Within r2SCAN+rVV10, 4-layer MoS2 with AbA CaC AbA BcB stacking (stacking listed bottom to top, anions in uppercase) (remark: not checked against measurements) is found to have a valence band maximum at the Γ point with respect to the top-surface vacuum level of -5.606 eV, a VBM weight on layer 1 from the bottom of 7 %, a VBM weight on layer 2 from the bottom of 31 %, a VBM weight on layer 3 from the bottom of 45 %, a VBM weight on layer 4 from the bottom of 16 % and a conduction band edge at K with respect to the vacuum level above the slab of -4.498 eV. Within LDA, a parallel bilayer of WS2 in AbA BcB stacking (at -2% biaxial strain, sites lettered from the bottom, anions in capitals) (remark: not checked against measurements) is found to have a VB edge position relative to E_vac on the upper side of -5.716 eV and an E_CBM − E_vac (top side) of -4.250 eV. Within rev-vdW-DF2 with spin-orbit coupling, a 4-layer stack of BN in Ab Bc Cb Ac stacking (stacking listed bottom to top, anions in uppercase) (remark: not checked against measurements) is found to have an E_VBM(K) − E_vac (top side) of -6.038 eV, a VBM weight on layer 1 from the bottom of 50 %, a VBM weight on layer 2 from the bottom of 0.00 %, a VBM weight on layer 3 from the bottom of 0.00 %, a VBM weight on layer 4 from the bottom of 50 % and a CBM at M vs. vacuum (top surface) of -1.920 eV. Within rev-vdW-DF2, 8-layer WSe2 with AbA BcB CaC AbA BcB CaC AbA BcB stacking (stacking listed bottom to top, anions in uppercase) (remark: not checked against measurements) is found to have a VB edge position relative to E_vac on the upper side of -5.168 eV and an E_CBM − E_vac (top side) of -4.311 eV. a 4-layer stack of H-MoTe2 in AbA BaB AcA CaC stacking (stacking listed bottom to top, anions in uppercase) was studied in LDA (remark: not checked against measurements), where its VB edge position relative to E_vac on the upper side equals -5.002 eV and its E_CBM − E_vac (top side) equals -4.265 eV.